Simulation summary

DFT (LDA) run on Mg4Zn4S7Se (Pm), neutral Zn vacancy (site 4 of 4), 32-atom cell (remark: doubtful: the moment doesn't fit the electron count, so bands are partly filled on this k-mesh) finished: total spin moment per cell = 0.992 μB, largest local spin magnetic moment μ_spin = 0.242 μB